DFT results

| Crystal | Case | Functional | Remark | Layer-projected weight of the conduction band minimum (CBM) on layer 5 from the bottom [%] | Layer-projected weight of the conduction band minimum (CBM) on layer 6 from the bottom [%] |
|---|---|---|---|---|---|
| 6L WSe2 with layer sequence AbA–BcB–AbA–CaC–BcB–CaC (bottom to top) | anion positions in capital letters, lowest atomic plane first | r²SCAN+rVV10 | not checked against measurements | 38 | 13 |
| a 6-layer stack of BN in Ab Bc Ab Ca Ab Bc stacking | sites lettered from the bottom, anions in capitals | r²SCAN+rVV10 | not checked against measurements | 12 | 8 |